Simulation summary

Formula & Case & Method & Remark & Result \\
\hline
an adlayer of TaCp on Al-terminated Al3Ta(110) & 1.4 nm² cell & rev-vdW-DF2 & - & work function (4.3 per nm²) 3.59 eV; mean Bader charge per adsorbate (4.3 per nm²) -0.25 e \\
gas-phase reaction [Mg(NH2)2]2 → 2 Mg(NH2)2 & - & a collision-limit estimate on ωB97M(2)//PBE0-D3(BJ) & not checked against measurements & log10 of an upper bound on the high-pressure rate constant in s⁻¹ (200 °C) -9.1; log10 of an upper bound on the high-pressure rate constant in s⁻¹ (300 °C) -4.2; log10 of an upper bound on the high-pressure rate constant in s⁻¹ (400 °C) -0.8 \\
aqueous oxidation of the Si-Si bond of SiH(SiH3)2-SiH3 (a cluster model of silicon) by peracetic acid with HF & 3 extra explicit H2O, preassociated etchant at 1 mol/L, concerted oxidation & ωB97M-V/C-PCM//B3LYP-D4 & this method missed its lab check & Gibbs energy of the reactant complex relative to the separated reactants (25 °C) 33.4 kJ/mol; Gibbs energy of the transition state relative to the separated reactants (2 Si-O bonds form, Si-Si breaks, O-O breaks and 2 H transfers, 25 °C) 123.5 kJ/mol; Gibbs energy of the product complex relative to the separated reactants (25 °C) -454.6 kJ/mol \\
(10-10)-oriented wurtzite ZnO with 1.5 HF/nm² adsorbed on a previously adsorbate-free surface & removal of one surface atom as ZnF2(g), cell area 1.34 nm² & r²SCAN+rVV10 & not checked against measurements; an upper bound & removal energy (at the easiest site found, with any ligands taken from the surface) 3.83 eV \\
cubic Dy$_2$O$_3$ & $\mathrm{H_{i}}$ & HSE06 hybrid DFT & this charge state isn't settled & distance from the H atom to its nearest neighbour, O (charge +1) 0.99 Å; distance from the H atom to its nearest neighbour, Dy (charge -1) 2.29 Å \\
gaseous Bi(SiH3) & name: (silyl)bismuth & ωB97M-V//ωB97X-D3(BJ) & - & change in the cation's energy on relaxing from the neutral's geometry -0.12 eV; change in the anion's energy on relaxing from the neutral's geometry -0.08 eV \\
bare monoclinic ZrO2(-111) & surface Zr atom (bonded to 6 O, and to Cl of the adsorbate; 1.3 Å below the adsorbate-free surface's top heavy atom) beside the adsorbed product of the step MoO2Cl2 → MoO2Cl* + Cl*, coverage 0.75 per nm² & r²SCAN ΔSCF on r²SCAN+rVV10 geometries & its lab check passed, but had no case like this; the product may have lower forms; less sure for a transition metal in a compound & core-level Zr 3d5/2 binding-energy shift (relative to the substrate's own line) 0.05 eV; initial-state part of the Zr 3d5/2 shift (relative to the substrate's own line) 0.03 eV; final-state (screening) part of the Zr 3d5/2 shift (relative to the substrate's own line) 0.02 eV \\
amorphous MoO3 with 4.1 OH per nm² (a model of molybdenum's native oxide) & tetrakis(dimethylamido)hafnium adsorbed on a full inhibitor layer of aniline (bound by aniline + OH* → C6H6N* + H2O; 2.7 per nm²), 1.46 nm² cell & r²SCAN+rVV10 & not checked against measurements; one patch of a glass that a learned potential made & molecular adsorption energy (negative if bound) -1.92 eV \\
tBuNH2 adsorbed on Si(100)-(2×1), with one Cl on each dimer atom & adsorbed as the whole molecule, 0.85 per square nanometre & RPBE-D3//r²SCAN+rVV10 & not checked against measurements; at best metastable, as a reacted form is lower in r2SCAN+rVV10 & adsorption energy (negative if bound) -0.27 eV \\
Ru(0001) (clean surface) & reaction RuO4 → RuO3* + O* at a full inhibitor layer of methanethiol (bound by MeSH → CH3S* + ½ H2; 6.3 per nm²), supercell area of 1.57 nm² & rev-vdW-DF2//r²SCAN+rVV10 & not checked against measurements; an unconfirmed saddle; other bonds change too; the inhibitors move aside, over an unknown barrier & transition-state energy (relative to the separated reactants) -2.16 eV; shift of the transition-state energy by the inhibitor (inhibited less uninhibited surface, each at its best site) 2.37 eV \\
Si-terminated PtSi(011) with adsorbed cyclo[CH$_2$CHCHCHCHCHCHCH] (axes b < a < c) & - & r²SCAN+rVV10//rev-vdW-DF2 & the same calculation in rev-vdW-DF2 missed its lab check & formation energy (against CH4(g) and H2(g)) 8.39 eV \\
MoHO$_2$Br* on Mo(110) & - & optB88-vdW//rev-vdW-DF2 & the same calculation in rev-vdW-DF2 missed its lab check; some starts fell apart, so it may be short-lived & formation energy (against Mo(s), HBr(g), H2O(g) and H2(g)) -4.67 eV \\